ordered Cd₀.₇₅Hg₀.₂₅Te in P4̄3m, no. 215 by LDA => Hill-averaged shear modulus G_H 15.10 GPa, polycrystalline Young's modulus (Hill) 40.78 GPa, second-order elastic constant C11 57.62 GPa, second-order elastic constant C12 39.37 GPa, second-order elastic constant C44 21.16 GPa
ordered AlTe₀.₅Se₀.₂₅S₀.₂₅ in P3m1, no. 156, (0001) in-plane biaxial strain of +3%, no out-of-plane cell relaxation by GW (G0W0 from PBEsol) => calculated band gap E_g 1.5 eV